Simulation summary

| Formula | Space group | Method | Remark | Highest phonon wavenumber at q = 0 (without LO–TO splitting) [cm-1] |
|---|---|---|---|---|
| tetragonal Ta3NbC4 | P4/mmm, No. 123 | PET-OMat-S (machine-learned potential) | without LO-TO splitting | 600 |